Crystal; Case; Method; Remark; Result
interstitial H near the a-Al₂O₃/a-InGaZn₄O₇ interface; on the a-InGaZn₄O₇ side, 1.2 Å from interface 1, bonds: 1 O at charge +1, 1 In at charge -1; HSE06; "one site in one model; one charge is only metastable; its depth differs with its charge; this method missed its lab check"; "transition level above valence band of amorphous InGaZn4O7 (+1/0) 5.13 eV; transition level below conduction band of amorphous InGaZn4O7 (+1/0) -2.66 eV; transition level above valence band of amorphous Al2O3 (+1/0) 4.95 eV; transition level below conduction band of amorphous Al2O3 (+1/0) 0.49 eV"
V_O with 2 added H near the a-HfO₂/a-InGaZn₄O₇ interface; 0.2 Å into the a-HfO₂ from interface 1; TASK; "one site in one model; one charge is only metastable; a nearby site is lower; a lower state of another sort isn't counted; includes a wider rearrangement of the stack; the same calculation in HSE06 missed its lab check"; "transition level above valence band of amorphous InGaZn4O7 (+2/+1) 4.89 eV; transition level above valence band of amorphous InGaZn4O7 (+2/0) 2.65 eV"